Calculated properties

With r2SCAN, we obtain for an O atom (bonded to 1 In, 1 Ga and 1 Zn; 2.79 Å from the defect) at interstitial H (charge -1; as H on metal; nearest metals In at 1.9 Å, Zn at 1.9 Å, Zn at 2.5 Å, In at 3.2 Å and In at 3.3 Å) in InGaZnO₄ quenched into the amorphous state at 3 K ps⁻¹ (remark: such values missed their lab check; a learned potential made the glass; usually not the lowest form at this charge; includes a lasting rearrangement of the glass) a quadrupole coupling C_Q of ¹⁷O of -4.64 MHz and a field-gradient asymmetry η of 0.82.